compound	symmetry	system	functional	volume [Å³/atom]
scandium palladium arsenide ScPd$_5$As	P4/mmm	-	MACE-MPA-0 (machine-learned potential)	16
C5H4N2O3Se2	P-1	at 2 GPa	HSE06+D3	11